Simulation summary

Compound  Space group  System  Functional  Remark  Result  lab value
bilayer of GaSe-type Ga2SSe (Se-Ga-Ga-S from the bottom) on SnS2 sliding from AbC AbbA to AbC BccB stacking  -  stacking notation starts at the bottom, capitals mark anions, common in-plane lattice imposed on the layers  r²SCAN+rVV10  not checked against measurements  interlayer binding energy (in AbC BccB stacking) 15.43 meV/Å²; sliding energy barrier per cell from AbC BccB stacking 15.09 meV per unit cell; sliding barrier per area (out of AbC BccB stacking) 1.300 meV/Å²; interlayer sliding barrier for sliding away from AbC AbbA stacking 13.30 meV per unit cell  -
amorphous 5:1:6 indium-gallium-zinc oxide  -  In atom (bonded to 6 O; 3.81 Å from the defect) at an O vacancy holding one H (charge +1; as H on metal; the missing O was bonded to 3 In; nearest metals In at 2.1 Å, In at 2.3 Å, In at 2.5 Å, Zn at 3.4 Å and In at 3.5 Å)  DFT (r2SCAN)  such values missed their lab check, which had only other elements; a learned potential made the glass  ¹¹⁵In quadrupolar coupling constant C_Q 217 MHz; asymmetry ηQ of the quadrupole coupling tensor 0.66  -
prereaction complex for gas-phase formation of Cu(OOH) and HI from CuI and H2O2 by protonolysis  -  total electron spin 0  PBE0-D3(BJ)//ωB97X-D3(BJ)  not checked against measurements  relative enthalpy at 298 K (vs. separated reactants) -83.2 kJ/mol  -
amorphous ternary oxide containing indium and gallium in a mole ratio of 2 to 1  -  O atom (of a hydroxyl; neighbours In at 2.09 Å (which has 6 O), In at 2.32 Å (6 O), In at 2.39 Å (7 O); H at 0.986 Å; 0.99 Å from the defect) at interstitial H (charge -1; as a hydroxyl; nearest metals In at 2.1 Å, In at 2.4 Å, In at 2.4 Å, In at 2.7 Å and In at 2.8 Å)  r²SCAN ΔSCF  a learned potential made the glass; the structure isn't a minimum in HSE06; it may ionize in a larger cell; metals trap two of the electrons, and in HSE06 such forms are almost never as stable as charge +1; without the cell's charged background, about 0.2 eV higher per unit of positive charge  O 1s XPS binding energy shift vs. the mean over O atoms in the defect-free film 0.92 eV  -
SnO2 with an amorphous structure  -  reaction Sn-O + H2O → Sn-OH + H-O of one molecule with one Sn-O bond, attack at the Sn of one SnO7 unit, 2.22 Å bond taken as typical, leaving O shared by 3 Sn at 113° and 139° to this bond  PBE0-D3(BJ) on r²SCAN+rVV10 geometries  the same calculation in r2SCAN+rVV10 missed its lab check on reaction energies; a learned potential made the glass; other bonds change too; the search is unsure in glasses with a metal; the attacked bond doesn't fully break  overall reaction energy from the free gas molecule and guest-free glass to the product (negative if downhill) 0.90 eV  -
(001) surface of SnF4  -  reaction Sn* + 4 F* + Hacnac(g) → Sn vacancy + SnF3(acnac)(g) + HF(g) (acnac = 4-iminopent-2-en-2-olate) at a top Sn atom (originally bonded to 6 F), 1.65 nm² supercell  HSE06-D3(BJ)//r²SCAN+rVV10  r2SCAN+rVV10 missed its lab check on which materials etch  total reaction energy per atom removed 3.36 eV  -
abstraction SiH(CH3)3(g) + CF3(g) → SiH(CH2)(CH3)2(g) + CHF3(g)  -  -  PBE0-D3(BJ)//ωB97X-D3(BJ)  the same calculation in ωB97M-V missed its lab check on activation energies  activation enthalpy ΔH‡ at 298 K for the doublet pathway from isolated reactants 25.0 kJ/mol  -
protonolysis reaction GeCl4(g) + CH3CH(CH3)OH(g) → GeCl3OCH(CH3)2(g) + HCl(g)  -  -  transition-state theory with Eckart tunneling on PBE0-D3(BJ)//ωB97X-D3(BJ)  the same calculation in ωB97M-V missed its lab check on rates  log₁₀ of the rate coefficient in cm³ molecule⁻¹ s⁻¹ at 100 °C in the high-pressure limit -23.0; log₁₀ of the rate coefficient in cm³ molecule⁻¹ s⁻¹ at 200 °C in the high-pressure limit -21.3; log₁₀ of the rate coefficient in cm³ molecule⁻¹ s⁻¹ at 300 °C in the high-pressure limit -20.2; log₁₀ of the rate coefficient in cm³ molecule⁻¹ s⁻¹ at 400 °C in the high-pressure limit -19.5  -
monolayer of WS2  -  one impact of a neutral 25 eV Ar atom, incident along the normal, on a line that passes 0.49 Å from S at the top and 1.42 Å from W 1.6 Å below the top, slab at 0 K  r²SCAN molecular dynamics  one trajectory, not a mean  end-of-run kinetic energy of the non-escaping atoms at t = 639 fs 8.23 eV; ΔE_pot at end of run (639 fs) 7.50 eV; dissipated energy E_diss from damping that mimics the surrounding solid (end of run, 639 fs) 4.29 eV  -
polar o-HfO2 with 6.25% of the cations replaced by Gd and 1.56% of the O sites left vacant as compensation  -  εxx = εyy = -2% referred to the polar phase's (001) plane, this phase's own lowest-energy orientation, one SQS realization, Hf30Gd2O63  r²SCAN+rVV10  not checked against measurements; 4f levels left out  computed E_gap (counting any defect levels) 3.9 eV  -
elementary step CH3OH* ⟶ CH3O* + H* on a Ru(0001) surface precovered with 1,5-cyclooctadiene at 1.3 nm⁻²  -  1.59 nm² cell, cod: 1,5-cyclooctadiene  rev-vdW-DF2  this method missed its lab check on clean surfaces' barriers; any barrier to entering the layer is left out  transition-state energy referenced to the vapor-phase reactant -0.06 eV  -
an O vacancy near the interface of Al2O3 on Ga-terminated GaAs(001)  -  0.1 Å into the amorphous Al2O3 from interface 1, the upper cation-terminated (001) face of GaAs against Al2O3  hybrid DFT (HSE06)  one site in one model; one charge is only metastable; this method missed its lab check  defect transition level (-1/-2) above EV of GaAs 1.46 eV  -
zinc blende AlN with Ga on 12.5% of the cation sites and Y on 12.5% of the cation sites  -  stress-free, one quasi-random Al36Ga6Y6N48 cell  DFT (LDA)  not checked against measurements  relative energy with respect to the wurtzite phase 44.3 meV per formula unit  -
2×1-reconstructed Si(001) with rebonded SB steps, otherwise H-terminated  -  reaction GeCl4(g) → GeCl3* + Cl* (dissociative adsorption) at the two atoms of the upper terrace's last dimer (bare Si and bare Si), 4.73 nm² supercell  transition-state theory on rev-vdW-DF2//r²SCAN+rVV10  r2SCAN+rVV10 missed its lab check on barriers  log10 of the gas-surface reaction rate in s⁻¹ per free site at a reactant gas pressure of 1 Torr and 400 °C 2.8; log10 of the gas-surface reaction rate in s⁻¹ per free site at a reactant gas pressure of 1 Torr and 600 °C 2.6; log10 of the gas-surface reaction rate in s⁻¹ per free site at a reactant gas pressure of 1 Torr and 800 °C 2.5; log10 of the gas-surface reaction rate in s⁻¹ per free site at a reactant gas pressure of 1 Torr and 1000 °C 2.5; log10 of the surface reaction rate constant in s⁻¹, starting from the adsorbed state, at 400 °C 11.2; log10 of the surface reaction rate constant in s⁻¹, starting from the adsorbed state, at 600 °C 11.4  -
NiSi  Pnma  vacancy-mediated migration of antimony, replacing silicon, paired with a silicon vacancy, b the shortest and c the longest axis  DFT (r2SCAN)  this method missed its lab check; an upper bound  Ea for diffusion at constant cv 0.97 eV  -
splitting of chemisorbed NH3 into adsorbed NH2 and a hydrogen adatom on Si-terminated Mo5Si3(110)  -  -  harmonic transition-state theory on r²SCAN+rVV10//rev-vdW-DF2  the same calculation in rev-vdW-DF2 missed its lab check on barriers  lg(k_fwd/s⁻¹) at 200 °C 3.7; lg(k_fwd/s⁻¹) at 300 °C 5.1; lg(k_fwd/s⁻¹) at 400 °C 6.2; log10 of the reverse reaction rate per site in s⁻¹ at unit coverages and 300 °C -2.6; log10 of the probability of reaction per surface impingement from the gas at 300 °C -2.3  -
tin segregated at the Ru(0001)∥O-terminated α-quartz SiO2(0001) coincidence interface  -  solute replacing the most open Ru atom, one per 0.82 nm², 13:4 surface-cell coincidence, 13.9° rotation, strain on SiO2 -0.9% and -0.9%  DFT (r2SCAN)  not checked against measurements; an idealized interface, with no sites tried inside the SiO2  solute binding energy relative to a substitutional site in bulk Ru, negative if bound -1.38 eV  -
gas-phase dissociation SbPhCl2 → SbPhCl + Cl  -  -  CCSD(T)//ωB97X-D3(BJ)  not checked against measurements  bond dissociation energy (BDE) at 0 K 3.36 eV  -
reaction between adsorbed H2O and one oxygen adatom forming 2 surface-bound OH species on the (100) face of iridium  -  -  harmonic transition-state theory on rev-vdW-DF2  this method missed its lab check on barriers; a lower minimum than the products' lies just after the saddle  log10 of the reverse reaction rate per site in s⁻¹ at unit coverages and 300 °C 10.8  -
Al2Cu  I4/mcm  randomly placed Co atoms on Cu sites, concentration 9% on the copper sublattice, 2.9 per 100 sites overall, frozen ions, orientationally averaged  r²SCAN + Kubo-Greenwood on PBEsol geometries  -  ρ_res 8.2 uOhm cm; ratio of residual resistivity ρ0 to defect content 2.9 μΩ cm per % of sites  -
bare GaN(10-10)  -  band of the antisymmetric Ga-N stretch of N bonded to three Ga and Mo (the highest in wavenumber of 3 such; one mode per cell) at the reacting site after the step MoO2Cl2 → MoO2Cl* + Cl*, 1.0 nm² cell  rev-vdW-DF2  the product may have lower forms  avg. bond length (stretching bonds) 1.997 angstrom  -
W  Im-3m  (523)-oriented surface, off-cut from (211), not reconstructed  r²SCAN+rVV10 on rescaled PBEsol geometries  not checked against measurements  work function 4.5 eV  W (Im-3m): work function = 4.5 eV (approximate)
ZrHfO4  Pc  fluorine-yttrium pair (F_O–Y_Hf), polar orthorhombic phase, Hf and Zr in alternate (001) planes, charge -2, on the O site with 2 Zr at 2.04 to 2.16 Å and 1 Hf at 2.13 Å, atom: F with 2 Zr at 2.18 to 2.19 Å, 1 Y at 2.35 Å and 4 O at 2.51 to 2.66 Å, part of the defect  r²SCAN ΔSCF  such values missed their lab check, which had only other elements  F 1s binding energy minus that of fluorine substituting for oxygen in charge state +1 -0.70 eV; F 1s BE shift due to initial-state effects, relative to the F-on-O defect at q = +1 -0.68 eV; F 1s XPS shift due to final-state effects (referenced to fluorine substituting for oxygen in the +1 charge state) -0.02 eV  -
reactant complex of the gas-phase ligand exchange Ir(acac)(cod) + BCl3 → Ir(cod)Cl + BCl2OC(CH3)(CHC(CH3)(O))  -  singlet; acac: acetylacetonate, cod: 1,5-cyclooctadiene  ωB97X-D3(BJ)  -  distance between the Ir and O atoms whose bond is broken in the reaction 2.14 angstrom; Ir-O Mayer bond order (bond broken by the reaction) 0.61; distance between the B and Cl atoms whose bond is broken in the reaction 1.87 angstrom; B-Cl Mayer bond order (bond broken by the reaction) 0.99; iridium–chlorine distance for the bond that the reaction forms 2.65 angstrom; Ir–Cl Mayer BO (bond made in the reaction) 0.27  -